(0001) surface of ruthenium with every fcc hollow occupied by one hydrogen atom, N atom (in a molecule with no bond to the surface; bonded to 2 N) of intact adsorbed benzotriazole, coverage 0.99 per nm²
functional: r²SCAN ΔSCF on r²SCAN+rVV10 geometries
remark: not checked against measurements
initial-state part of the N 1s shift (relative to N bonded to 2 N in gaseous benzotriazole, after adding the adsorbate-free surface's work function): 0.43 eV